S4 Sn1 Ti1, atomically thin sheet, under an in-plane biaxial strain of +3% / revPBE / ionization potential: 6.55 eV
tetragonal Bi1 C2 Ga1 Sc6 in P4/mmm, No. 123 / PET-MAD-S 1.6 (machine-learned potential) / Hill shear modulus: 71.77 GPa / modulus of elasticity (Hill average): 172.8 GPa / stiffness matrix element C11: 206.7 GPa / stiffness matrix element C12: 43.91 GPa / stiffness matrix element C13: 40.72 GPa / stiffness matrix element C33: 211.6 GPa